When the reaction CoCp2* → Co(cyclo[CCHCHCHCH])(Cp)* + H* on Al/Co-terminated CoAl(110) is calculated with harmonic transition-state theory on rev-vdW-DF2 (remark: this method missed its lab check on barriers; an adsorbate's ring lies on the surface, and has nearly left its metal), the log10(k_rev/s⁻¹) at 300 °C, per site at unit coverages is -3.4.
When a missing O atom complexed with Si substituting for Y in cubic yttrium(III) oxide (Ia3̄, no. 206) (+1 charge state, on the yttrium site with 6 oxygen neighbors between 2.25 and 2.33 Å) is calculated with r²SCAN, the Bader effective charge of an individual O atom at a distance of 2.3 Å from the defect center is -1.59 e, the Bader effective charge of an individual O atom at a distance of 2.5 Å from the defect center is -1.59 e, the Bader effective charge of an individual O atom at a distance of 2.6 Å from the defect center is -1.59 e, the q_Bader(O) averaged over 2 atoms 2.8 Å from the defect center is -1.42 e, the Bader effective charge of an individual Y atom at a distance of 2.9 Å from the defect center is 2.15 e and the Bader effective charge of an individual Y atom at a distance of 3.0 Å from the defect center is 2.14 e.
When interstitial Li at the P core of the Lomer edge dislocation in InP (F-43m) (Burgers vector 1/2⟨110⟩, line along ⟨110⟩, glide plane (001), core structure: 5/7 ring, one defect per 16.7 Å of line) is calculated with dielectric-dependent r2SCAN hybrid on r2SCAN geometries (remark: the same calculation in r2SCAN missed its lab check in Si; may be much too strong, as the cell's other dislocations add to the shear; only the best place tried, as it's hardly bound or is repelled; includes the potential of a charged line, which depends on the cell; the crystal between the cell's cores is strongly sheared), the binding energy to the dislocation in charge state +1 (positive = attractive) is -0.02 eV.
We ran r2SCAN on r2SCAN+rVV10 geometries on a surface Ga atom (bonded to 3 As, and to C of the adsorbate; 0.5 Å below the adsorbate-free surface's top heavy atom) beside intact adsorbed CO on clean (110) surface of GaAs (θ = 0.74 nm⁻²) and found that its ground-state QTAIM charge of Ga is 0.74 e and its net Bader charge of the core-ionized gallium atom, core-hole charge included is 0.70 e.
When a Li interstitial defect complexed with substitutional Al in diamond-cubic germanium (at the measured lattice, charge 0, C3v symmetry, atom: the defect's Al, with 4 Ge and 1 Li as neighbours) is calculated with r²SCAN, the highest local vibrational mode (LVM) frequency with only this atom allowed to move is 392 cm⁻¹, the ν̃_E (intermediate-stiffness axis, all other atoms fixed) is 300 cm⁻¹ and the Einstein wavenumber along the softest principal axis (all other atoms fixed) is 300 cm⁻¹.
We ran r2SCAN molecular dynamics on the recoil ejection of H3O from the surface of α-cristobalite SiO₂(101) with 4.9 ≡Si–OH per nm² and 2.5 added HCl per nm² (kick along the outward normal to the group H3O as a whole, which has no covalent bonds to the surface and whose O lies 0.99 Å below the highest atom, 1.63 nm² cell at 0 K, one trajectory after a recoil of 1.678 eV, the departing fragment being the kicked atoms with any ligands that hung on them, less any that have broken away) (remark: may be off, as the trajectory didn't conserve energy well) and found that its magnetic moment within the departing fragment's atomic spheres at 119.89 fs is 0.00 μB, its magnetic moment within the departing fragment's atomic spheres at 146.65 fs is 0.00 μB, its magnetic moment within the departing fragment's atomic spheres at 179.56 fs is 0.00 μB and its magnetic moment within the departing fragment's atomic spheres at 223.36 fs is 0.00 μB.
When an N atom (bonded to 1 H at 1.01 Å and 2 Si at 1.69 to 1.73 Å; 3.2 Å from the defect's centre; 5.0 Å into the amorphous Si3N4 from the other interface) at an N vacancy (charge 0; spin moment 1 μB; 4.2 Å into the amorphous Si3N4 from the interface) in a stack of Si₃N₄-on-silicon system with (111) substrate orientation is calculated with HSE06 ΔSCF (remark: atoms' shifts narrowly missed their lab check; one small model of the interface; the mean of any spin-split line; atoms move off their sites), the N 1s core-level shift relative to the same atom in the defect-free structure is -2.04 eV.
When inward hopping of Cl atoms at the RhAl(110) surface with Al/Rh termination (1.3 Cl/nm², surface → subsurface (2.15–4.3 Å), most stable sites) is calculated with r2SCAN+rVV10 + harmonic transition-state theory on rescaled rev-vdW-DF2 geometries and vibrations (remark: not checked against measurements; the saddle leads to a state with a displaced host atom), the decimal logarithm of the rate constant k in reciprocal seconds at 200 °C is -84.0, the decimal logarithm of the rate constant k in reciprocal seconds at 300 °C is -67.2 and the decimal logarithm of the rate constant k in reciprocal seconds at 400 °C is -55.5.
When an interstitial Sn in PSG, P/Si = 0.125 (midgap Fermi level) is calculated with r2SCAN+rVV10 on r2SCAN geometries (remark: not checked against measurements; the glass is a bond-switching model; no lower charge was tried), the minimum-energy charge state q is 0.00 e.
We ran PBEsol on HSE06 geometries on Zr substituting for Al complexed with C substituting for N in wurtzite aluminium nitride (defect charge +1, electron spin 1/2, point symmetry close to C_3v) and found that its N↑ − N↓ summed over all Al atoms is 0.04 electrons, its N↑ − N↓ summed over all C atoms is 0.57 electrons, its N↑ − N↓ summed over all N atoms is 0.26 electrons and its N↑ − N↓ summed over all Zr atoms is 0.12 electrons.
When the reaction GaCH3(g) + H* → GaH(CH3)* (insertion in a surface bond) at a surface Si atom on H-covered Si(111) (1.15 nm² cell) is calculated with rev-vdW-DF2//r2SCAN+rVV10 (remark: not checked against measurements), the activation barrier relative to the adsorbed state is 0.54 eV, the energy of the transition state above the separated reactants is 0.30 eV, the activation energy for the back reaction is 1.32 eV and the overall activation energy, largest rise from any state to a later one is 0.54 eV.
When gaseous V(NCO)4⁺ (cation of: tetrakis(isocyanato)vanadium) is calculated with ωB97M-V//ωB97X-D3(BJ), the ground-state multiplicity is 1.